Relaxed structures from a DFT study of interstitial O near the interface of monoclinic HfO2(001) on amorphous SiO2

They can include metastable forms and reference structures, such as a clean host or a free molecule. Learned potentials proposed many of the starting structures, and made any amorphous part.

A periodic cell (Hf50O179Si39, charge -1, net moment 1 μB), relaxed in r2SCAN:
268
Lattice="11.4649 0 0 0.1224 11.5557 0 0 0 26.6217" pbc="T T T"
O 0.544 4.073 0.048
O 10.517 1.827 0.088
O 2.893 8.627 0.102
O 7.947 8.835 0.119
O 3.471 11.306 0.083
O 1.173 6.724 0.184
O 6.155 4.156 0.283
O 2.787 2.282 0.496
O 9.668 5.292 0.534
O 0.602 9.309 0.504
O 7.465 0.248 0.605
Hf 5.689 11.4 0.71
O 5.454 6.991 0.817
Hf 3.538 6.768 0.994
Hf 10.011 9.018 0.976
Hf 0.796 2.226 1.221
Hf 7.764 4.493 1.223
Hf 9.134 0.793 1.387
Hf 4.743 3.182 1.386
Hf 0.152 5.579 1.584
Hf 2.436 10.09 1.561
O 3.612 4.868 1.735
Hf 6.839 7.983 1.699
O 1.217 0.309 1.763
O 8.329 2.695 1.778
O 5.876 9.723 1.894
O 10.65 7.353 1.986
O 5.497 1.435 2.355
O 10.148 10.693 2.371
O 0.934 3.768 2.537
O 7.769 6.157 2.452
O 3.328 8.356 2.583
O 10.835 1.745 2.73
O 8.641 8.67 2.72
O 6.308 4.009 2.803
O 1.722 6.278 2.792
O 3.89 10.965 2.772
O 3.575 2.847 3.238
O 10.363 5.126 3.233
O 8.171 0.574 3.256
O 1.27 9.733 3.262
O 5.952 7.599 3.544
Hf 0.239 0.003 3.651
Hf 7.157 2.291 3.688
Hf 2.638 4.607 3.7
Hf 9.523 6.98 3.709
Hf 4.883 9.364 3.786
Hf 3.999 1.038 4.048
Hf 1.807 7.934 4.14
Hf 8.695 10.323 4.083
Hf 10.883 3.353 4.155
Hf 6.329 5.668 4.164
O 1.957 0.786 4.403
O 4.331 5.408 4.443
O 6.692 10.096 4.433
O 8.876 3.042 4.483
O 11.251 7.565 4.548
O 5.887 1.32 5.035
O 10.575 10.556 5.007
O 1.332 3.64 5.095
O 8.252 5.931 5.097
O 3.686 8.243 5.173
O 11.174 1.48 5.33
O 6.622 3.769 5.363
O 2.083 6.082 5.407
O 8.967 8.398 5.381
O 4.394 10.736 5.353
O 3.608 2.038 5.909
O 1.391 8.966 5.907
O 8.328 11.359 5.889
O 10.517 4.379 5.953
O 5.988 6.452 6.066
Hf 1.61 1.732 6.298
Hf 8.496 4.047 6.338
Hf 10.88 8.632 6.347
Hf 6.358 10.96 6.35
Hf 3.947 6.366 6.391
Hf 9.937 0.44 6.711
Hf 5.326 2.755 6.715
Hf 7.732 7.292 6.745
Hf 0.789 5.073 6.789
O 6.375 8.866 6.787
Hf 3.144 9.661 6.761
O 2.13 11.439 7.034
O 8.979 2.257 7.128
O 4.35 4.526 7.13
O 11.324 6.862 7.229
O 10.9 10.293 7.569
O 6.211 1.096 7.654
O 1.668 3.36 7.708
O 8.602 5.634 7.745
O 4.002 7.941 7.8
O 0.124 1.31 7.943
O 4.728 10.53 7.944
O 7.017 3.651 7.982
O 2.447 5.919 8.037
O 9.34 8.17 8.057
O 7.324 10.158 8.067
O 1.985 9.291 8.491
O 8.973 0.189 8.595
O 4.281 2.439 8.551
O 11.174 4.715 8.62
O 6.692 7.037 8.631
Hf 7.912 1.897 8.914
Hf 5.773 8.856 8.922
Hf 1.043 11.084 8.871
Hf 3.329 4.212 8.977
Hf 10.245 6.521 9.089
Hf 4.706 0.59 9.29
Hf 9.14 9.834 9.348
Hf 0.165 2.902 9.37
Hf 7.118 5.218 9.407
Hf 2.518 7.566 9.442
O 2.692 0.23 9.679
O 9.643 2.48 9.878
O 5.113 4.931 9.854
O 0.543 7.11 9.912
O 11.127 10.121 10.127
O 6.598 0.862 10.234
O 7.399 9.08 10.204
O 2.027 3.174 10.303
O 8.965 5.339 10.351
O 4.438 7.767 10.399
O 0.447 0.979 10.527
O 7.32 3.312 10.534
O 5.188 10.265 10.527
O 2.839 5.605 10.63
O 9.711 7.822 10.814
O 4.31 1.611 11.079
O 2.088 8.887 11.08
O 8.882 10.961 11.137
O 11.266 3.881 11.269
Hf 2.298 1.204 11.519
Hf 9.212 3.652 11.584
Hf 4.732 5.958 11.614
O 6.733 6.204 11.569
Hf 0.102 8.249 11.702
Hf 6.131 2.179 11.779
Hf 7.071 10.347 11.781
Hf 10.704 11.529 11.763
Hf 3.833 9.494 11.858
Hf 1.564 4.602 12.028
O 3.03 11.166 12.383
O 5.013 3.855 12.468
O 1.472 6.887 12.542
Hf 8.425 7.081 12.481
O 11.005 9.858 12.671
O 9.626 1.643 12.782
O 2.538 2.897 12.846
O 7.732 8.864 12.808
O 7.185 0.67 12.91
O 7.616 3.083 13.04
O 3.99 7.772 13.004
O 0.653 0.644 13.117
O 9.392 4.978 13.076
O 5.424 10.476 13.145
O 3.316 5.427 13.26
O 10.513 7.12 13.279
Si 4.003 3.108 13.525
O 4.774 1.599 13.615
Si 8.244 1.71 13.639
Si 2.718 6.908 13.573
O 0.507 4.809 13.675
Si 10.612 5.602 13.968
Si 4.999 0.056 14.259
O 1.564 9.803 14.251
Si 0.772 11.263 14.424
O 8.101 6.811 14.466
O 3.9 3.544 15.038
O 10.731 10.987 15.023
O 2.28 7.394 15.062
O 3.878 11.082 15.099
O 8.192 1.681 15.268
O 6.109 0.243 15.412
Si 1.579 8.784 15.524
O 10.418 5.35 15.569
O 8.924 9.079 15.631
O 1.438 0.388 15.701
Si 8.229 7.609 15.835
O 11.499 8.623 15.958
Si 10.325 9.758 16.008
Si 6.884 1.387 16.228
Si 2.832 11.127 16.305
O 5.993 2.742 16.438
Si 4.602 3.59 16.474
O 6.763 7.791 16.473
O 2.409 9.59 16.676
O 4.785 5.162 16.792
Si 10.276 5.824 17.103
O 9.051 6.869 17.057
O 3.517 2.968 17.491
O 10.263 10.354 17.499
O 3.336 0.315 17.585
O 0.183 6.54 17.585
O 7.218 0.789 17.696
O 4.561 7.719 17.693
Si 6.076 8.322 17.812
Si 4.218 6.147 17.948
O 6.327 9.909 17.853
O 2.644 5.961 18.156
O 10.044 4.662 18.259
Si 3.058 1.706 18.371
O 1.488 1.765 18.724
Si 7.044 11.087 18.701
Si 1.227 6.358 18.794
Si 10.079 10.594 19.068
O 6.642 7.74 19.233
O 5.008 5.668 19.276
O 8.479 10.687 19.365
O 10.748 0.384 19.471
O 1.366 7.725 19.627
O 3.983 1.74 19.68
Si 10.729 4.387 19.732
O 0.676 5.185 19.764
Si 0.387 1.483 19.881
O 10.77 9.386 19.91
O 5.957 11.391 19.859
O 11.014 2.841 20.063
Si 6.154 6.458 20.086
O 7.408 5.492 20.348
O 1.837 10.143 20.449
Si 0.752 8.926 20.488
Si 4.833 0.8 20.672
O 9.815 4.894 20.971
O 1.201 1.011 21.223
O 5.854 1.733 21.495
O 5.474 6.837 21.517
O 3.7 0.003 21.553
Si 8.342 5.036 21.585
Si 2.218 11.245 21.591
O 5.224 4.205 21.984
O 0.58 8.48 22.041
O 7.755 3.609 22.156
Si 6.253 3.013 22.373
Si 5.038 5.702 22.587
O 8.306 6.198 22.735
O 1.741 10.605 23.024
O 3.548 5.843 23.127
Si 0.768 9.328 23.407
O 6.065 2.476 23.898
O 6.009 5.804 23.878
O 10.789 9.803 23.932
Si 7.39 6.594 24.033
O 10.136 0.689 24.314
O 7.098 8.154 24.283
O 11.27 2.965 24.404
O 1.706 4.702 24.363
O 8.288 10.388 24.488
O 3.546 1.414 24.579
Si 3.221 5.18 24.582
O 1.359 8.402 24.591
O 10.693 5.473 24.751
Si 9.816 10.751 24.79
Si 4.814 2.423 24.902
O 4.133 3.877 24.92
Si 0.335 4.348 25.064
Si 11.114 1.589 25.192
Si 7.276 9.411 25.312
O 8.139 6.012 25.353
O 1.143 1.027 25.641
O 3.472 6.214 25.737
O 5.947 10.199 25.724
Si 9.696 6.207 25.788
Si 2.772 1.07 25.969
O 10.144 7.722 25.986
Si 1.396 8.212 26.194
O 5.228 1.822 26.367
O 9.988 10.755 26.402

A periodic cell (Hf50O179Si39), relaxed in r2SCAN:
268
Lattice="11.4649 0 0 0.1224 11.5557 0 0 0 26.6217" pbc="T T T"
O 0.534 4.08 0.047
O 10.499 1.838 0.092
O 2.877 8.642 0.096
O 7.938 8.836 0.117
O 3.457 11.32 0.09
O 1.17 6.731 0.199
O 6.144 4.165 0.3
O 7.448 0.287 0.523
O 2.77 2.294 0.5
O 9.646 5.292 0.53
O 0.585 9.309 0.512
Hf 5.687 11.409 0.669
O 5.446 7.014 0.789
Hf 3.533 6.777 0.961
Hf 10 9.014 0.978
Hf 0.775 2.229 1.221
Hf 7.756 4.491 1.236
Hf 9.108 0.777 1.361
Hf 4.717 3.189 1.372
Hf 0.128 5.577 1.58
Hf 2.411 10.097 1.555
O 3.601 4.891 1.744
Hf 6.823 7.994 1.688
O 1.197 0.313 1.775
O 8.316 2.689 1.796
O 5.869 9.744 1.9
O 10.621 7.347 2
O 5.459 1.441 2.337
O 10.137 10.691 2.391
O 0.908 3.77 2.541
O 7.746 6.166 2.458
O 3.301 8.354 2.575
O 10.812 1.74 2.741
O 8.617 8.688 2.735
O 6.301 4.005 2.823
O 1.68 6.275 2.812
O 3.853 10.956 2.79
O 8.076 0.515 3.162
O 3.534 2.852 3.22
O 10.32 5.1 3.227
O 1.245 9.732 3.272
O 5.921 7.598 3.532
Hf 0.208 0 3.654
Hf 7.141 2.266 3.667
Hf 2.611 4.616 3.695
Hf 9.491 6.954 3.715
Hf 4.846 9.352 3.758
Hf 3.96 1.058 4.016
Hf 1.774 7.93 4.132
Hf 8.668 10.305 4.09
Hf 10.856 3.344 4.158
Hf 6.315 5.669 4.174
O 1.933 0.779 4.411
O 8.853 2.982 4.524
O 4.314 5.391 4.464
O 6.663 10.098 4.467
O 11.234 7.552 4.558
O 5.815 1.327 5.013
O 10.534 10.564 5.049
O 1.308 3.633 5.1
O 8.211 5.891 5.109
O 3.65 8.238 5.166
O 11.167 1.472 5.354
O 6.603 3.762 5.389
O 2.057 6.074 5.417
O 8.953 8.302 5.352
O 4.368 10.707 5.363
O 8.169 0.359 5.678
O 3.588 2.046 5.904
O 10.494 4.401 5.945
O 1.356 8.969 5.923
O 5.953 6.522 6.071
Hf 1.607 1.734 6.29
Hf 10.833 8.619 6.336
O 8.368 10.584 6.322
Hf 6.236 10.946 6.327
Hf 8.482 4.046 6.354
Hf 3.92 6.344 6.381
Hf 5.319 2.741 6.709
Hf 3.096 9.636 6.749
Hf 9.98 0.448 6.783
Hf 0.766 5.061 6.788
Hf 7.683 7.322 6.783
O 2.141 11.437 7.049
O 4.347 4.512 7.133
O 6.562 9.02 7.051
O 9.073 2.311 7.229
O 11.31 6.861 7.237
O 6.237 1.034 7.655
O 1.642 3.347 7.716
O 10.922 10.263 7.668
O 8.574 5.644 7.779
O 3.987 7.935 7.781
O 4.778 10.529 7.932
O 0.114 1.278 7.965
O 7.007 3.619 8.001
O 2.439 5.904 8.048
O 9.332 8.205 8.017
O 4.283 2.417 8.541
O 2.019 9.29 8.522
O 8.889 0.135 8.567
O 11.147 4.709 8.63
O 6.681 7.029 8.715
Hf 7.932 1.898 8.927
Hf 5.658 8.784 8.945
Hf 1.108 11.095 8.9
Hf 3.321 4.196 8.978
Hf 10.225 6.521 9.068
Hf 4.715 0.595 9.298
Hf 0.156 2.9 9.39
Hf 7.101 5.198 9.45
Hf 9.391 9.836 9.353
Hf 2.495 7.538 9.464
O 2.723 0.242 9.684
O 7.387 9.583 9.665
O 9.649 2.431 9.927
O 5.092 4.882 9.864
O 0.525 7.102 9.923
O 11.27 10.118 10.222
O 6.599 0.842 10.262
O 2.023 3.166 10.308
O 8.968 5.391 10.426
O 4.43 7.718 10.403
O 5.135 10.222 10.513
O 0.468 0.983 10.553
O 7.341 3.295 10.553
O 2.828 5.591 10.644
O 9.685 7.934 10.713
O 4.324 1.616 11.083
O 2.115 8.843 11.114
O 8.972 10.936 11.145
O 11.259 3.878 11.274
Hf 2.317 1.202 11.54
O 6.713 6.089 11.534
Hf 9.218 3.628 11.62
Hf 4.708 5.91 11.642
Hf 7.058 10.46 11.586
Hf 0.118 8.26 11.709
Hf 6.136 2.189 11.81
Hf 10.752 11.535 11.839
Hf 3.86 9.461 11.91
Hf 1.559 4.589 12.046
O 7.496 8.733 12.314
Hf 8.416 7.02 12.361
O 3.039 11.141 12.371
O 5.008 3.842 12.505
O 1.467 6.883 12.573
O 11.001 9.836 12.724
O 9.645 1.65 12.817
O 7.216 0.659 12.885
O 2.539 2.881 12.855
O 4.011 7.713 13.019
O 0.706 0.66 13.144
O 7.61 3.065 13.069
O 9.357 4.933 13.121
O 5.473 10.495 13.087
O 10.488 7.069 13.155
O 3.288 5.394 13.284
O 4.776 1.576 13.623
Si 3.996 3.081 13.555
Si 2.715 6.887 13.6
Si 8.253 1.694 13.662
O 0.487 4.788 13.674
Si 10.598 5.594 13.948
Si 5.038 0.023 14.25
O 8.086 6.955 14.346
O 1.601 9.824 14.269
Si 0.845 11.297 14.466
O 3.872 3.503 15.065
O 2.287 7.402 15.079
O 3.944 10.981 15.093
O 10.801 11.054 15.06
O 8.204 1.665 15.286
O 6.143 0.231 15.399
Si 1.589 8.796 15.538
O 8.937 9.161 15.531
O 10.422 5.42 15.55
O 1.553 0.423 15.703
Si 8.227 7.697 15.753
O 11.495 8.646 15.925
Si 10.338 9.799 15.992
Si 6.888 1.376 16.244
Si 2.911 11.108 16.312
O 5.993 2.731 16.43
O 6.763 7.861 16.396
Si 4.601 3.578 16.491
O 2.41 9.597 16.7
O 4.782 5.157 16.769
O 9.046 6.954 16.973
Si 10.265 5.901 17.083
O 3.53 2.971 17.526
O 10.23 10.339 17.495
O 3.437 0.314 17.568
O 0.166 6.611 17.584
O 4.573 7.712 17.648
O 7.202 0.783 17.714
Si 6.085 8.319 17.773
Si 4.209 6.149 17.921
O 6.319 9.906 17.861
O 2.63 5.986 18.114
O 10.016 4.733 18.226
Si 3.084 1.682 18.375
O 1.507 1.684 18.69
Si 7.031 11.077 18.721
Si 1.223 6.387 18.778
Si 10.066 10.584 19.069
O 6.663 7.697 19.171
O 4.987 5.663 19.253
O 8.468 10.677 19.376
O 10.736 0.376 19.461
O 1.384 7.735 19.637
O 3.981 1.728 19.7
Si 10.72 4.403 19.684
O 0.666 5.201 19.726
Si 0.385 1.474 19.846
O 10.767 9.375 19.899
O 5.944 11.37 19.88
O 11.026 2.849 19.959
Si 6.154 6.438 20.049
O 7.399 5.463 20.322
Si 0.75 8.932 20.49
O 1.823 10.157 20.455
Si 4.826 0.786 20.694
O 9.81 4.868 20.943
O 1.184 1.029 21.21
O 5.855 1.716 21.507
O 5.479 6.831 21.482
O 3.681 0.007 21.576
Si 8.339 5.019 21.56
Si 2.196 11.263 21.596
O 5.222 4.198 21.968
O 0.566 8.49 22.044
O 7.754 3.6 22.149
Si 6.251 3.008 22.367
Si 5.037 5.702 22.557
O 8.304 6.19 22.706
O 1.707 10.627 23.03
O 3.546 5.84 23.1
Si 0.748 9.339 23.408
O 6.054 2.486 23.897
O 6.002 5.812 23.852
O 10.769 9.802 23.946
Si 7.39 6.591 24.002
O 10.122 0.694 24.324
O 7.108 8.152 24.264
O 11.261 2.972 24.404
O 1.7 4.707 24.356
O 8.271 10.398 24.496
O 3.524 1.427 24.576
Si 3.215 5.188 24.558
O 1.34 8.41 24.592
O 10.692 5.483 24.753
Si 9.799 10.757 24.796
Si 4.797 2.433 24.89
O 4.125 3.891 24.925
Si 0.331 4.354 25.059
Si 11.099 1.599 25.195
O 8.133 6.011 25.328
Si 7.267 9.402 25.3
O 1.126 1.038 25.658
O 3.459 6.23 25.71
O 5.927 10.173 25.718
Si 9.681 6.206 25.78
Si 2.758 1.083 25.969
O 10.135 7.718 26
Si 1.379 8.216 26.191
O 5.204 1.833 26.359
O 9.971 10.758 26.415

A periodic cell (Hf50O179Si39, charge -2), relaxed in r2SCAN:
268
Lattice="11.4649 0 0 0.1224 11.5557 0 0 0 26.6217" pbc="T T T"
O 7.631 0.518 0.036
O 10.594 1.793 0.058
O 0.557 4.065 0.064
O 2.928 8.638 0.093
O 7.983 8.872 0.143
O 1.209 6.719 0.207
O 3.552 11.319 0.178
O 6.25 4.193 0.4
O 2.816 2.301 0.532
O 0.629 9.295 0.522
O 9.646 5.262 0.558
O 5.498 7.018 0.755
Hf 6.055 11.507 0.8
Hf 3.601 6.791 0.985
Hf 10.04 8.988 1.006
Hf 9.148 0.699 1.216
Hf 0.825 2.223 1.248
Hf 7.827 4.406 1.401
Hf 4.788 3.209 1.476
Hf 0.163 5.578 1.6
Hf 2.484 10.114 1.564
Hf 6.839 7.996 1.725
O 1.225 0.305 1.78
O 8.389 2.539 1.835
O 3.659 4.912 1.788
O 5.848 9.708 1.903
O 10.664 7.346 2.015
O 5.432 1.423 2.378
O 10.154 10.723 2.368
O 7.593 0.086 2.534
O 7.758 6.137 2.515
O 0.934 3.78 2.551
O 3.308 8.332 2.575
O 10.847 1.76 2.722
O 8.652 8.67 2.72
O 1.688 6.272 2.837
O 6.369 3.891 2.918
O 3.834 10.93 2.89
O 10.362 5.135 3.235
O 3.545 2.856 3.264
O 1.258 9.732 3.272
O 5.91 7.56 3.528
Hf 7.345 1.934 3.641
Hf 0.305 11.553 3.649
Hf 2.608 4.615 3.728
Hf 9.486 6.982 3.728
Hf 4.841 9.332 3.781
Hf 3.976 1.046 4.066
Hf 1.758 7.945 4.134
Hf 8.605 10.373 4.112
Hf 10.816 3.346 4.153
Hf 6.326 5.606 4.206
O 1.931 0.789 4.42
O 8.781 3.288 4.412
O 4.31 5.394 4.49
O 6.621 10.066 4.494
O 8.755 0.8 4.561
O 11.227 7.548 4.576
O 10.586 10.456 5.028
O 5.898 1.288 5.061
O 1.293 3.645 5.115
O 8.211 5.952 5.15
O 3.635 8.234 5.179
O 11.17 1.478 5.326
O 2.05 6.072 5.434
O 8.921 8.355 5.353
O 4.349 10.705 5.402
O 6.533 3.882 5.522
O 3.594 2.042 5.928
O 1.353 8.956 5.942
O 10.485 4.357 5.991
O 5.935 6.554 6.088
Hf 1.564 1.742 6.28
Hf 8.439 4.087 6.33
Hf 10.806 8.667 6.32
O 8.265 10.802 6.273
Hf 3.916 6.354 6.385
Hf 6.255 10.915 6.371
Hf 9.755 0.441 6.554
Hf 5.315 2.754 6.724
Hf 0.746 5.081 6.788
Hf 7.672 7.349 6.782
Hf 3.08 9.65 6.753
O 8.846 2.225 7.063
O 6.521 9.004 7.088
O 2.118 11.45 7.051
O 4.315 4.524 7.164
O 11.273 6.867 7.239
O 10.855 10.311 7.628
O 6.191 1.038 7.689
O 1.634 3.372 7.729
O 8.548 5.661 7.799
O 3.954 7.948 7.801
O 0.068 1.33 7.925
O 9.309 8.218 8.027
O 4.746 10.521 7.981
O 6.987 3.633 8.055
O 2.408 5.927 8.067
O 1.969 9.314 8.531
O 8.883 0.172 8.561
O 4.26 2.433 8.573
O 11.132 4.727 8.65
O 6.653 7.03 8.747
Hf 1.021 11.137 8.835
Hf 7.882 1.884 8.908
Hf 3.285 4.207 8.977
Hf 5.623 8.779 8.962
Hf 10.197 6.533 9.053
Hf 4.669 0.6 9.296
Hf 9.352 9.891 9.289
Hf 0.136 2.898 9.351
Hf 2.454 7.566 9.448
Hf 7.075 5.197 9.451
O 2.665 0.253 9.681
O 7.356 9.597 9.668
O 9.605 2.508 9.848
O 5.062 4.892 9.886
O 0.495 7.119 9.925
O 11.22 10.122 10.199
O 6.562 0.842 10.271
O 1.993 3.159 10.323
O 4.383 7.718 10.424
O 0.41 0.995 10.535
O 8.928 5.402 10.45
O 5.104 10.218 10.54
O 7.306 3.292 10.578
O 2.786 5.586 10.655
O 9.655 7.911 10.739
O 4.289 1.603 11.107
O 2.073 8.854 11.129
O 8.935 10.953 11.134
O 11.229 3.868 11.284
Hf 2.276 1.198 11.516
Hf 9.194 3.633 11.598
Hf 4.673 5.918 11.636
O 6.674 6.102 11.571
Hf 7.029 10.454 11.58
Hf 11.546 8.257 11.699
Hf 6.106 2.19 11.808
Hf 10.717 11.52 11.811
Hf 3.812 9.469 11.916
Hf 1.53 4.574 12.034
Hf 8.398 7.017 12.339
O 7.486 8.737 12.328
O 3.009 11.156 12.395
O 4.973 3.833 12.516
O 1.43 6.887 12.579
O 10.979 9.839 12.727
O 9.612 1.644 12.795
O 7.182 0.653 12.894
O 2.502 2.87 12.866
O 3.968 7.735 13.045
O 0.661 0.66 13.138
O 7.578 3.064 13.084
O 9.329 4.926 13.122
O 5.448 10.481 13.103
O 10.464 7.068 13.176
O 3.259 5.399 13.29
O 4.747 1.568 13.65
Si 8.227 1.691 13.647
Si 3.962 3.066 13.553
Si 2.679 6.888 13.598
O 0.467 4.785 13.682
Si 10.573 5.585 13.94
Si 5.013 0.015 14.252
O 1.574 9.82 14.274
O 8.078 6.959 14.357
Si 0.814 11.293 14.45
O 3.847 3.499 15.068
O 2.253 7.394 15.089
O 3.928 10.969 15.112
O 10.779 11.051 15.076
O 8.192 1.649 15.279
O 6.116 0.219 15.412
Si 1.561 8.79 15.537
O 10.39 5.391 15.551
O 8.911 9.171 15.578
O 1.527 0.422 15.692
Si 8.219 7.691 15.759
O 11.47 8.637 15.933
Si 10.325 9.799 16.008
Si 6.878 1.366 16.233
Si 2.878 11.106 16.309
O 5.985 2.724 16.429
O 6.757 7.849 16.419
Si 4.593 3.572 16.48
O 2.374 9.597 16.706
O 4.78 5.151 16.764
O 9.043 6.948 16.984
Si 10.254 5.884 17.075
O 3.532 2.97 17.532
O 10.253 10.338 17.518
O 3.399 0.31 17.575
O 0.167 6.585 17.563
O 7.204 0.779 17.709
O 4.566 7.708 17.662
Si 6.08 8.315 17.789
Si 4.209 6.14 17.918
O 6.317 9.902 17.885
O 2.63 5.972 18.112
O 10.015 4.725 18.234
Si 3.085 1.684 18.383
O 1.51 1.71 18.717
Si 7.038 11.082 18.726
Si 1.22 6.386 18.761
Si 10.079 10.591 19.087
O 4.988 5.65 19.246
O 6.652 7.694 19.189
O 8.478 10.684 19.381
O 10.74 0.392 19.475
O 1.382 7.753 19.589
O 3.998 1.729 19.699
Si 10.718 4.413 19.697
O 0.662 5.218 19.73
Si 0.391 1.485 19.872
O 10.778 9.393 19.934
O 5.964 11.389 19.892
O 11.033 2.862 19.989
Si 6.145 6.426 20.059
O 7.394 5.455 20.319
O 1.841 10.164 20.442
Si 0.774 8.932 20.489
Si 4.842 0.801 20.71
O 9.808 4.891 20.946
O 1.193 1.023 21.225
O 5.861 1.727 21.537
O 5.461 6.82 21.481
O 3.694 0.01 21.573
Si 8.336 5.04 21.571
Si 2.212 11.255 21.603
O 5.241 4.196 21.988
O 0.642 8.451 22.031
O 7.771 3.614 22.158
Si 6.271 3.014 22.409
Si 5.045 5.699 22.581
O 8.292 6.235 22.682
O 1.738 10.597 23.021
O 3.557 5.829 23.122
Si 0.794 9.295 23.411
O 6.114 2.498 23.935
O 6.026 5.825 23.854
O 10.796 9.74 23.893
Si 7.405 6.622 24.016
O 10.245 0.635 24.295
O 7.09 8.17 24.299
O 11.353 2.929 24.397
O 1.733 4.7 24.383
O 8.333 10.351 24.452
O 3.637 1.405 24.644
Si 3.248 5.176 24.593
O 1.383 8.388 24.602
O 10.703 5.429 24.774
Si 9.855 10.716 24.763
O 4.183 3.892 24.933
Si 4.877 2.439 24.967
Si 0.364 4.322 25.081
Si 11.218 1.543 25.18
O 8.17 6.014 25.295
Si 7.299 9.432 25.328
O 1.238 0.985 25.637
O 3.495 6.228 25.728
Si 9.696 6.169 25.805
O 6.007 10.239 25.788
Si 2.86 1.059 26.04
O 10.159 7.678 26.024
Si 1.43 8.206 26.215
O 5.285 1.888 26.445
O 10.044 10.703 26.375
